## Ta2V3Ni [R-3m]
GGA-PBEsol results
remark: without LO-TO splitting
highest zone-center phonon frequency: 369 cm⁻¹